crystal & symmetry & functional & result \\
\hline
tetragonal Ba4SnTe5 & I4 & r2SCAN+rVV10 & electron mass (in the ab plane) 0.41 m_e; electron mass (along c) 0.50 m_e \\
orthorhombic B4MoY & Pbam & DFT-r2SCAN & electron mass (along a) 0.46 m_e; electron mass (along c) 0.52 m_e; electron mass (along b) 0.85 m_e \\
monoclinic AgCl5Mn & Cc & r2SCAN+U+rVV10 & electron mass (along b) 2.6 m_e; electron mass (at 8° from c) 8.0 m_e; electron mass (at 8° from the normal to the bc plane) 25 m_e \\
rhombohedral Cl6Cu2Re & R-3 & r2SCAN+rVV10 & electron mass (in the ab plane) 2.4 m_e; electron mass (along c) 5.6 m_e \\
monoclinic BaCeNa2Se4 & P2/m & r2SCAN+rVV10 & electron mass (along b) 6.2 m_e \\
rhombohedral K3S8Tm3U & R-3m & r2SCAN+rVV10 & electron mass (in the ab plane) 6.9 m_e \\
CsFePdF6 & P312 & r2SCAN+U & electron mass (in the ab plane) 15 m_e \\
monoclinic C8H4BrN2OTl & P21/c & r2SCAN+rVV10 & electron mass (along b) 1.8 m_e; electron mass (at 2° from a) 18 m_e \\
ScFe2Si2 & Pbcm & DFT-r2SCAN & electron mass (along c) 1.3 m_e; electron mass (along a) 4.5 m_e; electron mass (along b) 6.3 m_e \\
trigonal Cl6RbSrV & P312 & r2SCAN+U+rVV10 & electron mass (in the ab plane) 21 m_e; electron mass (along c) 7.3 m_e \\
monoclinic Fe4(C2O4)(PO4)2·2H2O & P21/c & r2SCAN+U+rVV10 & electron mass (along b) 3.4 m_e \\
monoclinic CsSnTe3Y & P21/m & r2SCAN+rVV10 & electron mass (along b) 0.15 m_e; electron mass (at 6° from a) 1.2 m_e; electron mass (at 6° from the normal to the ab plane) 9.3 m_e \\
rhombohedral NiO8Se2Sr & R-3 & r2SCAN+U & electron mass (in the ab plane) 0.48 m_e; electron mass (along c) 0.60 m_e \\
monoclinic CeS6Sc2Tl3 & C2/m & r2SCAN+rVV10 & electron mass (at 9° from the normal to the ab plane) 0.91 m_e; electron mass (at 9° from a) 1.6 m_e; electron mass (along b) 2.2 m_e \\
monoclinic K3S6ScTb2 & C2/m & r2SCAN+rVV10 & electron mass (along b) 0.55 m_e; electron mass (at 5° from a) 0.58 m_e; electron mass (at 5° from the normal to the ab plane) 0.87 m_e \\
monoclinic CuS2Y & P21/c & DFT-r2SCAN & electron mass (along b) 0.38 m_e; electron mass (at 18° from [101]) 0.39 m_e; electron mass (at 21° from [10−1]) 1.2 m_e \\
Li4V(BO3)2 & Pnnm & r2SCAN+U & electron mass (along c) 0.43 m_e; electron mass (along b) 0.81 m_e; electron mass (along a) 0.83 m_e \\
rhombohedral CoCmO3 & R-3c & r2SCAN+U & electron mass (in the ab plane) 0.77 m_e; electron mass (along c) 0.88 m_e \\
tetragonal CdCr2O8Pa & I-4m2 & r2SCAN+U & electron mass (in the ab plane) 8.2 m_e; electron mass (along c) 2.7 m_e \\
monoclinic HfLiO5P & C2/c & DFT-r2SCAN & electron mass (along b) 1.1 m_e; electron mass (at 19° from a) 1.5 m_e; electron mass (at 19° from the normal to the ab plane) 3.6 m_e \\
monoclinic Ag3F8Ta & C2/c & DFT-r2SCAN & electron mass (at 4° from [101]) 0.55 m_e; electron mass (at 5° from [10−1]) 0.60 m_e; electron mass (along b) 0.66 m_e \\
NaLaCd2O4 & I4/mmm & DFT-r2SCAN & electron mass (in the ab plane) 0.22 m_e; electron mass (along c) 0.20 m_e \\
orthorhombic B2Li4MnO6 & Pnnm & r2SCAN+U & electron mass (along c) 0.43 m_e; electron mass (along b) 0.77 m_e; electron mass (along a) 0.82 m_e \\
SrCrOsO6 & P312 & DFT-r2SCAN & electron mass (in the ab plane) 0.78 m_e \\
monoclinic Cl8In2V3 & C2/m & r2SCAN+U+rVV10 & electron mass (along b) 2.1 m_e; electron mass (at 2° from the normal to the ab plane) 2.2 m_e; electron mass (at 2° from a) 3.8 m_e \\
trigonal Cl9Cs3Mg2Pu & P-3m1 & r2SCAN+rVV10 & electron mass (in the ab plane) 0.47 m_e; electron mass (along c) 0.37 m_e \\
Li2NpPuS4 & P2/m & DFT-r2SCAN & electron mass (along b) 4.0 m_e; electron mass (at 12° from c) 14 m_e \\
hexagonal As2CuLiSr2 & P-6m2 & DFT-r2SCAN & electron mass (in the ab plane) 0.41 m_e; electron mass (along c) 2.9 m_e \\
orthorhombic F6FrInMn & Imma & r2SCAN+U & electron mass (along b) 0.53 m_e; electron mass (along a) 0.54 m_e; electron mass (along c) 0.57 m_e \\
NaCa4F10 & C2/m & DFT-r2SCAN & electron mass (along a) 43 m_e \\
monoclinic BeS2Zn & Cm & DFT-r2SCAN & electron mass (at 11° from c) 0.41 m_e; electron mass (along b) 0.65 m_e; electron mass (at 11° from the normal to the bc plane) 0.72 m_e \\
SrZnSn(PO4)2 & P-1 & DFT-r2SCAN & electron mass (at 5° from a) 0.88 m_e; electron mass (at 12° from the normal to the ac plane) 11 m_e; electron mass (at 19° from c) 29 m_e \\